First-principles data

Neutral interstitial carbon in Sr₃Pt₄Zn₄ (space group I4̄2m) (33-site supercell, all Δμ = 0 relative to the elemental phases) was studied in HSE (remark: doubtful: it includes the strain energy of another functional's geometry), where its formation energy equals 2.47 eV.
Within GGA-PBEsol, a neutral tellurium antisite on the palladium site in Pd₃Te₈ (space group R3̄) (Pd-rich environment, 33 atoms per supercell) is found to have a formation energy of 2.43 eV.
Within r²SCAN, a neutral nickel vacancy defect (site 1 of 4) in Sc₃Ni₈Sn (space group Cm) (36-site supercell, all Δμ = 0 relative to the elemental phases) is found to have a formation energy of 1.37 eV.
Within GGA-PBEsol, a neutral oxygen vacancy defect (site 5 of 12) in ZnV₂O₄ (space group P3m1) (42-site supercell, all Δμ = 0 relative to the elemental phases) (remark: doubtful) is found to have a formation energy of 5.00 eV.
Within r²SCAN+SOC, a neutral tungsten vacancy defect in V₆WGe (space group Pm3̄) (32-site supercell, all Δμ = 0 relative to the elemental phases) (remark: doubtful: it includes the strain energy of another functional's geometry) is found to have a formation energy of 2.86 eV.
Within r²SCAN, a neutral molybdenum vacancy defect (next to 2 Mo and 6 Ta) in Ta₂Mo₅ (space group R3̄m) (Ta-rich environment, 28 atoms per supercell) is found to have a formation energy of 3.60 eV.
A neutral mercury vacancy defect in BaHgSnS₄ (space group Ama2) (28-site supercell, all Δμ = 0 relative to the elemental phases) was studied in WC (remark: doubtful: it includes the strain energy of another functional's geometry), where its formation energy equals 3.25 eV.
A neutral Zr vacancy in Zr3N2 (space group R-3c) (30-atom cell, N-rich) was studied in GGA-PBEsol, where its formation energy equals 1.73 eV.
A neutral Al vacancy (next to 11 Al and 1 Ge) in Al8Ge (space group I4/mmm) (27-atom cell, Ge-rich) was studied in GGA-PBEsol (remark: doubtful), where its formation energy equals 0.60 eV.
Within GGA-PBEsol, a neutral arsenic vacancy defect (site 2 of 4) in InGa₆As₇ (space group I4̄m2) (28-site supercell, all Δμ = 0 relative to the elemental phases) is found to have a formation energy of 2.88 eV.
Within LDA, a neutral Ga interstitial in In3GaAs3Sb (space group P1) (32-atom cell, from the pure elements) (remark: doubtful: it includes the strain energy of another functional's geometry) is found to have a formation energy of 1.39 eV.
Within r²SCAN+SOC, neutral interstitial carbon in La₃ScSn₁₂ (space group P4/mmm) (32-site supercell, all Δμ = 0 relative to the elemental phases) (remark: doubtful: it includes the strain energy of another functional's geometry) is found to have a formation energy of 2.13 eV.